rock-salt LaTe (Fm-3m) by PBEsol -> density ρ 6.790 g/cm³, mean NN distance 3.194 Å, a-axis lattice constant 6.388 Å, average Te-site bond length (6 nearest neighbors) 3.194 Å; vs lab value: density 6.68 g/cm³ (cubic, theoretical density), a = 6.429 Å (NaCl type)
ordered W0.5Mo0.5Te2, freestanding sheet by PBE -> electron effective mass m* 0.42 m_0
Rb2ScAgCl6 (P4/mmm), +3% uniaxial strain along [110] by PBE (remark: doubtful: the result may have an error that comes from the set-up or the analysis) -> electron effective mass m* 2.77 m_0
tetragonal CdBe2Ge2 (P4/nmm) by PET-MAD-S 1.6 (machine-learned potential) -> volume per atom 15.5 A^3/atom
orthorhombic ScPb2TaO6 (Amm2) by r²SCAN -> electron effective mass m* 1.05 m_0
orthorhombic MnFeB2 (Pmc2_1) by MACE-MPA-0 (machine-learned potential) -> volume per atom 7.9 A^3/atom
rhombohedral hafnium germanate (R-3m) by PBEsol -> electron effective mass m* 0.37 m_0
As2SeTe2 (R3m) by PBE+D3(BJ) -> softest optical mode frequency at q = 0 (negative if unstable) 25.36 cm-1
trigonal InAl2P3 (P3m1), -1.2% biaxial strain parallel to (0001) by PBEsol -> softest optical mode frequency at q = 0 (negative if unstable) 62.09 cm-1, mean clamped-ion dielectric constant 9.001
MoSSe, freestanding sheet, biaxial in-plane strain ε = +2% by GFN1-xTB (tight binding) -> strain energy Es 7.619 meV atom⁻¹, mean in-plane 2D stress (positive = tensile) 1.868 N/m
orthorhombic ordered Hf0.25Zr0.75O2 (Pmm2), +1% biaxial strain parallel to (010) by PBE -> maximum distance from O to its first-shell neighbors 2.085 Å, ε⊥ (normal to the (010) plane) -0.785 %
trigonal ordered Ga0.5Al0.5N (P3m1) by r²SCAN+D3(BJ) -> harmonic mean of the directional hole effective masses 0.633 m_0